Calculated properties

Ba3Nb5O15 (space group P4/mbm) by HSE06 => calculated energy band gap 0.00 eV
RhAgZn2 (space group P4/mmm) by r2SCAN => Re εr at 633 nm wavelength -4.7, Im(ε) at 633 nm 17
Sc6FeBi2 (space group P-62m) by r2SCAN => Sc 3d partial density of states at the Fermi level per eV per Sc atom 0.79, Fe 3d partial density of states at the Fermi level per eV per Fe atom 0.25, Bi 6s partial density of states at the Fermi level per eV per Bi atom 0.007, Bi 6p partial density of states at the Fermi level per eV per Bi atom 0.084
Hf4C2SbP (space group No. 187) by r2SCAN => mean net atomic charge of Hf from Bader analysis 1.79 e, mean net atomic charge of C from Bader analysis -2.23 e, mean net atomic charge of Sb from Bader analysis -1.09 e, mean net atomic charge of P from Bader analysis -1.62 e
Fr2NaCdF6 (space group No. 225) by r2SCAN => intensity reflection coefficient at 450 nm 1 %, intensity reflection coefficient at 550 nm 25 %, intensity reflection coefficient at 633 nm 29 %, intensity reflection coefficient at 650 nm 30 %
D03 Fe3Co by r2SCAN => density of states at the Fermi energy 0.32 per eV per atom
Ca3DyAs3 (space group Cc) by r2SCAN+rVV10 => hole effective mass along b 0.33 mₑ, hole effective mass perpendicular to the ab plane 0.37 mₑ, hole effective mass along [100] 0.39 mₑ
CaMgCu2 (space group No. 62) by r2SCAN => mean atoms-in-molecules (AIM) basin volume for Ca 14.5 Å³, mean atoms-in-molecules (AIM) basin volume for Mg 10.3 Å³, mean atoms-in-molecules (AIM) basin volume for Cu 26.1 Å³
Na2SnF4 (space group No. 15) by r2SCAN => calculated energy band gap 4.65 eV
WTeSe (space group No. 187) by r2SCAN+rVV10 => second-order elastic constant C11 172 GPa, second-order elastic constant C12 32.7 GPa, second-order elastic constant C13 11.3 GPa, second-order elastic constant C33 47.2 GPa, second-order elastic constant C44 17.5 GPa
Rh2AgSn4 (space group No. 166) by r2SCAN => ε″ (interband, 3 eV) 13, ε″ (interband, 5 eV) 6.6
ZrGa2 (space group Cmmm) by r2SCAN => ρλ along the worst axis 27.1 ×10⁻¹⁶ Ω m²
Ca2InMoO6 (space group No. 14) by r2SCAN+U => effective mass of electrons 7.10 mₑ
Rb2Li2CeSe4 (space group C2/m) by r2SCAN+rVV10 shifted to the HSE06 gap => long-wavelength refractive index 2.27, ε∞ 5.14, refractive index at 589 nm 2.62, optical anisotropy Δn in the long-wavelength limit 0.155, birefringence Δn at 589 nm 0.394, lowest photon energy with direct absorption coefficient α_dir ≥ 1 μm⁻¹ 2.20 eV
Ca2IrPt3Al4 (space group P-4m2) by r2SCAN => shear modulus μ 40.4 GPa, E-modulus 109 GPa, ν 0.35, calculated density 8.71 g cm⁻³, incompressibility K 121 GPa, AU 0.17
Tl2PtI4Br2 (space group No. 12) by r2SCAN+rVV10 => number of electrons in occupied 6s states per Tl atom 2.0, occupied Tl 6s band center relative to the valence band maximum -3.99 eV, number of electrons in occupied 6p states per Tl atom 0.9, number of electrons in occupied 5d states per Pt atom 8.5, occupied Pt 5d band center relative to the valence band maximum -3.72 eV, number of electrons in occupied 5p states per I atom 5.1
BaLaAg2 (space group No. 31) by r2SCAN => nearest-neighbour Ag–Ag distance 3.06 Å, nearest-neighbour La–Ag distance 3.11 Å, nearest-neighbour Ba–Ag distance 3.40 Å
bulk Janus 3R-molybdenum sulfide selenide by r2SCAN+rVV10 => number of electrons in occupied 4d states per Mo atom 5.2, occupied Mo 4d band center relative to the valence band maximum -3.40 eV, number of electrons in occupied 4p states per Se atom 4.2, occupied Se 4p band center relative to the valence band maximum -3.74 eV, number of electrons in occupied 3p states per S atom 4.3, occupied S 3p band center relative to the valence band maximum -3.91 eV
SrZn2In2 (space group No. 139) by r2SCAN => unscreened Drude plasma frequency ħω_p 5.86 eV, lowest bare plasma energy over all polarisations 5.71 eV, lowest plasmon energy 11.07 eV, localized surface plasmon resonance quality factor −ε1/ε2 at 633 nm 0.13, solar absorptivity of the opaque material 37 %, luminous transmittance of a 10 nm thick film 23 %
Cd2OBrF (space group No. 12) by r2SCAN => EFG Vzz (O) -3.23 ×10²¹ V/m², quadrupole asymmetry parameter for oxygen 0.86, unsigned quadrupole coupling constant (QCC) of O 2.00 MHz, highest zero-field quadrupole resonance frequency of the O nuclei 0.542 MHz, EFG Vzz (Br) -5.47 ×10²¹ V/m², quadrupole asymmetry parameter for bromine 0.74
CsH2BrF8 (space group C2/m) by r2SCAN shifted to the HSE06 gap => long-wavelength refractive index 1.57, ε∞ 2.47, refractive index at 589 nm 1.60, optical anisotropy Δn in the long-wavelength limit 0.037, birefringence Δn at 589 nm 0.037, Abbe number Vd 24
Y2MnGe3 (space group Pmm2) by r2SCAN with spin–orbit coupling => MCA constant 0.42 MJ/m³, magnetic anisotropy energy (MAE) 0.33 meV per magnetic atom, μ₀H_a 3.2 T, hardness parameter κ 2.19, upper limit of the energy product 22 kJ/m³, magnetic polarization J (spin only) 0.33 T
FePt4CuGa2 (space group P4/mmm) by r2SCAN => density of states at the Fermi energy 0.36 per eV per atom
TiAl (space group Pmma) by r2SCAN => volume 16.2 Å^3/atom
Y2In (space group No. 189) by r2SCAN => number of electrons in occupied 4d states per Y atom 1.9, yttrium 4d band centre (filled states only, Fermi level at zero) -1.28 eV, number of electrons in occupied 5s states per In atom 1.2, indium 5s band centre (filled states only, Fermi level at zero) -5.62 eV, number of electrons in occupied 5p states per In atom 2.6, indium 5p band centre (filled states only, Fermi level at zero) -1.51 eV
OsO2 (space group P42/mnm) by r2SCAN => unscreened Drude plasma frequency ħω_p 3.44 eV, lowest bare plasma energy over all polarisations 3.20 eV, lowest plasmon energy 2.63 eV, transparency bandwidth above the plasmon resonance 0.77 eV, localized surface plasmon resonance quality factor −ε1/ε2 at 633 nm 2.1, solar absorptivity of the opaque material 39 %
GdZrAu2Ga2 (space group No. 187) by r2SCAN => intensity reflection coefficient at 450 nm 49 %, intensity reflection coefficient at 550 nm 50 %, intensity reflection coefficient at 633 nm 52 %, intensity reflection coefficient at 650 nm 52 %
Sc4SnBiO (space group Cmcm) by r2SCAN => ρλ along the worst axis 38.4 ×10⁻¹⁶ Ω m², transport spin polarization Pt 3 %
ordered CuGaTe0.5S1.5 (space group No. 5) by r2SCAN => shear modulus μ 35.4 GPa, E-modulus 91.7 GPa, ν 0.30, calculated density 4.95 g cm⁻³, incompressibility K 74.8 GPa, AU 0.79
Li3Cu2Ge2 (space group R-3m) by r2SCAN => formation enthalpy -0.28 eV/atom
SrAg2TiS4 (space group No. 23) by r2SCAN with spin–orbit coupling => SOC-corrected r2SCAN band gap 0.37 eV
BaSrMgTeO6 (space group No. 216) by r2SCAN => EFG Vzz (Ba) 0.00 ×10²¹ V/m², EFG Vzz (Sr) 0.00 ×10²¹ V/m², EFG Vzz (Mg) 0.00 ×10²¹ V/m², EFG Vzz (Te) 0.00 ×10²¹ V/m², EFG Vzz (O) 10.8 ×10²¹ V/m², quadrupole asymmetry parameter for oxygen 0.14